DFT results

- RbNaZn₂Br₆ (C2/c, monoclinic): r2SCAN+rVV10 m* of holes at 7° from the a-axis 5.0 mₑ, hole effective mass at 7 degrees from the direction perpendicular to the ab plane 16 mₑ, hole effective mass along the b axis 26 mₑ